DFT results

| Crystal | Space group | Method | ΔE_mix vs. Cmcm AgTaS3 and Cmcm AgTaSe3 [meV per atom] |
|---|---|---|---|
| orthorhombic AgTaSeS2 | Cmcm | DFT-PBEsol | 22.67 |